Simulation summary

the reaction WH2Cp2* → WH2(Cp)* + (Cp)* on W(110) by rev-vdW-DF2 (remark: the barrier may be too low, as DFT didn't follow the whole path; the barrier may be far too high, as the path may not begin at the reactant's lowest pose; it probably has a faster way to split) → stretched W-C bond length in the TS geometry (bond breaking) 2.75 Å, magnitude of the TS imaginary frequency with the slab atoms held fixed 48 1/cm, net QTAIM charge on the adsorbate in the transition state -1.64 e, ZPE correction to E<sub>a</sub>,fwd -0.04 eV